According to PBEsol, fluorite-type AuGa2 has a mass per unit volume of 9.928 g cm⁻³, an average nearest-neighbor distance of 2.634 Å, a lattice parameter a of 6.083 Å and an avg. NN distance at the Ga site (4 neighbors) of 2.634 Å. In the lab, AuGa2 (Fm-3m) shows a = 6.076 Å (C1). At the PBEsol level, TaZr2C2N (P3m1) shows a mass per unit volume of 9.355 g cm⁻³, an average nearest-neighbor distance of 2.250 Å, a lattice parameter a of 3.230 Å, a c lattice constant of 7.885 Å and an avg. NN distance at the Ta site (6 neighbors) of 2.226 Å. At the PBEsol level, YFeS3 (Pm-3m) shows a mass per unit volume of 4.512 g cm⁻³, an average nearest-neighbor distance of 2.414 Å, a lattice parameter a of 4.459 Å and an avg. NN distance at the Y site (12 neighbors) of 3.153 Å. According to PBE, Ba2ZrSnO6 (Fm-3m) has a mass per unit volume of 6.466 g cm⁻³, an average nearest-neighbor distance of 2.277 Å, a lattice parameter a of 8.417 Å and an avg. NN distance at the Sn site (6 neighbors) of 2.101 Å.